Calculated properties

At the PET-MAD-S 1.6 (machine-learned potential) level, orthorhombic Ba8SbP3 [#38] (remark: doubtful: the cell and its end members may not have kept one structure) shows an energy of mixing from Ba2Sb and Ba2P in the I4/mmm structure of 15.95 meV/atom.